DFT results

formula  symmetry  system  method  remark  specific surface energy [J m⁻²]  lab value
C₃Ta₂Zr  Immm  (001) facet, 14.5 Å slab  vdW-DF-cx  doubtful: it includes the strain energy of another functional's geometry  4.2  -
trigonal tellurium  -  (0001) facet, 6.0 Å slab  r2SCAN+rVV10  doubtful: it includes the strain energy of another functional's geometry  0.3  -
α-quartz silica  -  (0001) facet, 5.5 Å slab  MACE-MPA-0 (machine-learned potential)  -  2.2  SiO2 (quartz, P3121): mean surface energy = 0.78 J/m² (powder)
Cu₆Ni  C2/m  (100) facet, 4.1 Å slab  DFT-LDA  doubtful: it includes the strain energy of another functional's geometry  2.0  -
magnesium metasilicate (MgSiO₃)  C2/m  (100) facet, 12.6 Å slab  LAK  doubtful: it includes the strain energy of another functional's geometry  0.4  -
AgLi₂Sn  Fm3̄m  (110) facet, 9.2 Å slab  DFT (PBE)  -  0.5  -
NiCuAl2  Cm  (010) surface, 4.4 Å film  DFT (PBE)  -  1.7  -
B₂CoNi  Amm2  (010) facet, 5.7 Å slab  DFT (PBEsol)  -  3.2  -